First-principles data

Cs1 Ga7 in R-3m by DFT (LDA) -> D(E) averaged from about 0.4 eV below to about 0.4 eV above E_F 0.191 states/eV per atom
Hf4 S2 Se3 Te3 in P3m1, uniaxially strained by -1% along [1-100] by PBE+D3(BJ) -> D(E) averaged from about 0.4 eV below to about 0.4 eV above E_F 0.204 states/eV per atom, energy relative to the unstrained structure 0.755 meV atom⁻¹, longitudinal stress in uniaxial tension (+) or compression (−) -0.885 GPa
Co1 Fe3 Li4 S8 in R-3m by DFT (LDA) -> D(E) averaged from about 0.4 eV below to about 0.4 eV above E_F 0.594 states/eV per atom, spin polarization around the Fermi energy -69.26 %, largest on-site spin moment 0.938 μB
Fe1 Li3 N2 in Ibam, applied [001]–[100] shear of +3.6% by RPBE -> D(E) averaged from about 0.4 eV below to about 0.4 eV above E_F 0.351 states/eV per atom, spin polarization around the Fermi energy -39.79 %, largest on-site spin moment 0.829 μB
Ge2 Pb1 in P-6m2 by DFT-PBE -> D(E) averaged from about 0.4 eV below to about 0.4 eV above E_F 0.231 states/eV per atom
Ni7Al2Ga2 in P-6m2 by DFT-PBE -> D(E) averaged from about 0.4 eV below to about 0.4 eV above E_F 0.644 states/eV per atom
Hf1 O4 S4 Sn3 in Cmmm by DFT-r2SCAN -> D(E) averaged from about 0.4 eV below to about 0.4 eV above E_F 0.087 states/eV per atom
CoNi3Si8 in Cmmm by DFT-PBEsol -> D(E) averaged from about 0.4 eV below to about 0.4 eV above E_F 0.196 states/eV per atom
Mn2 Se4 Zn1 in Fd-3m, uniaxially strained by +0.5% along [001] by DFT-PBEsol -> D(E) averaged from about 0.4 eV below to about 0.4 eV above E_F 0.522 states/eV per atom, spin polarization around the Fermi energy 26.88 %, largest on-site spin moment 3.528 μB, energy relative to the unstrained structure 0.024 meV atom⁻¹, longitudinal stress in uniaxial tension (+) or compression (−) 0.199 GPa
Ti3Mo3Co7 in R3m, -0.75% biaxial strain in the (11-20) plane by DFT-PBEsol -> D(E) averaged from about 0.4 eV below to about 0.4 eV above E_F 1.333 states/eV per atom, energy relative to the unstrained structure 1.997 meV atom⁻¹, avg. in-plane stress (+ = tension) -3.567 GPa
Sb2PCl in P3m1, at 1.5 GPa by LAK (remark: doubtful) -> D(E) averaged from about 0.4 eV below to about 0.4 eV above E_F 0.311 states/eV per atom
Bi1 Ni2 Y5 in I4/mcm, (001) biaxial strain, ε = -1.2% by DFT-PBEsol (remark: doubtful: the average over energy may be far from the value at the Fermi level itself, and can even change the other way) -> D(E) averaged from about 0.4 eV below to about 0.4 eV above E_F 1.036 states/eV per atom
Cu7 Mo6 in R-3m by DFT-PBE -> D(E) averaged from about 0.4 eV below to about 0.4 eV above E_F 0.829 states/eV per atom
C2 Mo3 N4 Ti3 in P-3m1, applied [11-20]–[1-100] shear of +1.2% by DFT-r2SCAN -> D(E) averaged from about 0.4 eV below to about 0.4 eV above E_F 0.429 states/eV per atom, energy relative to the unstrained structure 0.752 meV atom⁻¹, shear component of the stress tensor 2.018 GPa
siderite (FeCO3) in R-3c, spins ferromagnetic by DFT-r2SCAN -> D(E) averaged from about 0.4 eV below to about 0.4 eV above E_F 0.513 states/eV per atom, spin polarization around the Fermi energy -100 %, largest on-site spin moment 3.466 μB [measured: FeCO3 (calcite type, R-3c): ordered moment 5 μB (for Fe, neutron diffraction)]
Mo1 S4 Te4 W3 in Pm, [010] axis strained by +3%, remaining dimensions unchanged by PBE+D3(BJ) -> D(E) averaged from about 0.4 eV below to about 0.4 eV above E_F 0.321 states/eV per atom, energy relative to the unstrained structure 9.152 meV atom⁻¹, longitudinal stress in uniaxial tension (+) or compression (−) 4.419 GPa